DFT results

| Crystal | Symmetry | Case | Functional | Remark | Result |
|---|---|---|---|---|---|
| Mo2 Ni1 Ti3 | P4/mmm, tetragonal | Zr atom occupying a Ti lattice site (14-fold site), Zr doping level: 16.7% | DFT-r2SCAN | - | average DOS within approximately ±0.4 eV of the Fermi level 1.059 states/eV per atom |
| Ir1 O2 | Pa-3, cubic | - | DFT-PBEsol | doubtful: the average over energy may be far from the value at the Fermi level itself, and can even change the other way | average DOS within approximately ±0.4 eV of the Fermi level 0.614 states/eV per atom |
| Hf2 Nb1 O8 Ti1 | P1, triclinic | neutral Hf self-interstitial, calculated in a cell of 36 atoms | DFT-r2SCAN | - | average DOS within approximately ±0.4 eV of the Fermi level 0.199 states/eV per atom; near-EF spin polarization 46.54 %; net spin magnetic moment per cell 2.723 μB; largest atomic spin magnetic moment 0.659 μB |
| In3 Mg4 | P6_3/m, hexagonal | Si atom occupying an In lattice site, Si doping level: 16.7% | WC | - | average DOS within approximately ±0.4 eV of the Fermi level 0.427 states/eV per atom |
| Fe3 N1 Pt1 | Pm-3m, cubic | - | TM | - | average DOS within approximately ±0.4 eV of the Fermi level 0.790 states/eV per atom; near-EF spin polarization -64.37 %; largest atomic spin magnetic moment 2.589 μB |
| Ta2W3S9Se | R3m | - | optB88-vdW | - | average DOS within approximately ±0.4 eV of the Fermi level 0.279 states/eV per atom |
| α′-Ag3In | - | Pt atom occupying an In lattice site, 1/8 substitution | DFT-r2SCAN | - | average DOS within approximately ±0.4 eV of the Fermi level 0.284 states/eV per atom |
| C1 N6 Ti7 | C2/m, monoclinic | neutral N vacancy defect (site 2 of 3), calculated in a cell of 42 atoms | DFT (LDA) | - | average DOS within approximately ±0.4 eV of the Fermi level 0.401 states/eV per atom |